Computed values

Task: estimate the PBEsol result for Y2H2SOSe2 (space group No. 6).
Answer: heat of formation -1.6 eV/atom

Q: What does HSE06 give for AlIn2GaO4F4 (space group Cm) (remark: doubtful)?
A: The directional harmonic mean hole mass ⟨1/m_h*⟩⁻¹ is 6.322 mₑ.

Q: What does PET-OMAD-S (machine-learned potential) give for Rb4H3Cl (space group No. 221)?
A: The heat of formation is -0.6 eV/atom.

Task: estimate the PBEsol+D3 result for K5H4Br (space group No. 71).
Answer: average volume per atom 25 Å³/atom

Task: estimate the LDA result for Ca4PBiCl2 (space group No. 10).
Answer: heat of formation -1.7 eV/atom

Q: What does PBEsol give for Ga4AlAs5 (space group No. 82) (remark: without LO-TO splitting)?
A: The highest Γ-point phonon frequency is 345 cm⁻¹.

Task: estimate the HISS result for Mo2SSe2Te (space group No. 6) ((001)-plane biaxial strain: -1%).
Answer: theoretical lowest direct bandgap 1.812 eV

Q: What does HSE06 give for PbNb2O6 (space group No. 12) (+3% biaxial strain parallel to (001), zero out-of-plane strain) (remark: without LO-TO splitting)?
A: The highest Γ-point phonon frequency is 851 cm⁻¹.